Computed values

r2SCAN gives Yb2Pd6In13 (C2/m) an energy width ΔE of the hyperbolic window of 0.00 eV and an interband ε2 averaged over 800–2500 nm of 52.

r2SCAN gives Sr6Ag5 (Immm) an energy width ΔE of the hyperbolic window of 0.00 eV and an interband ε2 averaged over 800–2500 nm of 22.

r2SCAN gives Mg2Hf3Ag2 (Cmmm) an energy width ΔE of the hyperbolic window of 0.00 eV and an interband ε2 averaged over 800–2500 nm of 42.

r2SCAN predicts that Ba2Pt3ZnSn4 (P-4m2) has an energy width ΔE of the hyperbolic window of 0.00 eV and an interband ε2 averaged over 800–2500 nm of 27.

r2SCAN gives Ni3Cu2Ge2 (R-3m) an energy width ΔE of the hyperbolic window of 0.00 eV and an interband ε2 averaged over 800–2500 nm of 27.

r2SCAN predicts that Mg2Al17 (R-3m) has an energy width ΔE of the hyperbolic window of 0.00 eV and an interband ε2 averaged over 800–2500 nm of 96.

r2SCAN predicts that Y3Ni2Ga4 (C2/m) has an energy width ΔE of the hyperbolic window of 0.00 eV and an interband ε2 averaged over 800–2500 nm of 42.

r2SCAN gives SrLa2Ni (R3m) an energy width ΔE of the hyperbolic window of 0.00 eV and an interband ε2 averaged over 800–2500 nm of 34.

r2SCAN predicts that Y3AgGa2 (P4/mmm) has an energy width ΔE of the hyperbolic window of 0.00 eV and an interband ε2 averaged over 800–2500 nm of 30.

r2SCAN+rVV10 predicts that Th6PdSb2 (P-62m) has an energy width ΔE of the hyperbolic window of 0.00 eV and an interband ε2 averaged over 800–2500 nm of 65.

r2SCAN predicts that BaPt2Ge (Pmmn) has an energy width ΔE of the hyperbolic window of 0.10 eV and an interband ε2 averaged over 800–2500 nm of 20.

r2SCAN predicts that Sc2Ir2Ga3Al (Cm) has an energy width ΔE of the hyperbolic window of 0.00 eV and an interband ε2 averaged over 800–2500 nm of 32.

r2SCAN predicts that ZrPd5Au6 (Cmmm) has an energy width ΔE of the hyperbolic window of 0.00 eV and an interband ε2 averaged over 800–2500 nm of 45.

r2SCAN predicts that Mg2NiGa8 (P4/mmm) has an energy width ΔE of the hyperbolic window of 0.00 eV and an interband ε2 averaged over 800–2500 nm of 80.

r2SCAN predicts that La2Mg4PdPt (Amm2) has an energy width ΔE of the hyperbolic window of 0.00 eV and an interband ε2 averaged over 800–2500 nm of 35.

r2SCAN gives Mg6PdIn5 (Cmmm) an energy width ΔE of the hyperbolic window of 0.00 eV and an interband ε2 averaged over 800–2500 nm of 40.

r2SCAN gives Y2Rh5ZnGa2 (P4/mbm) an energy width ΔE of the hyperbolic window of 0.00 eV and an interband ε2 averaged over 800–2500 nm of 29.

r2SCAN gives LaYB12 (P4/mmm) an energy width ΔE of the hyperbolic window of 0.00 eV and an interband ε2 averaged over 800–2500 nm of 1.0.

r2SCAN gives SrMgRh (I4/mmm) an energy width ΔE of the hyperbolic window of 0.00 eV and an interband ε2 averaged over 800–2500 nm of 32.

r2SCAN gives BaPt4In4 (P42/nmc) an energy width ΔE of the hyperbolic window of 0.00 eV and an interband ε2 averaged over 800–2500 nm of 47.

r2SCAN+rVV10 gives BaPt2SnBi (P21/m) an energy width ΔE of the hyperbolic window of 0.00 eV and an interband ε2 averaged over 800–2500 nm of 26.

r2SCAN gives Ca2Pd4Si3 (Cmce) an energy width ΔE of the hyperbolic window of 0.00 eV and an interband ε2 averaged over 800–2500 nm of 36.

r2SCAN predicts that Sc2Rh3Zn2 (C2/m) has an energy width ΔE of the hyperbolic window of 0.00 eV and an interband ε2 averaged over 800–2500 nm of 40.

r2SCAN gives Y6PdZn5 (Immm) an energy width ΔE of the hyperbolic window of 0.00 eV and an interband ε2 averaged over 800–2500 nm of 26.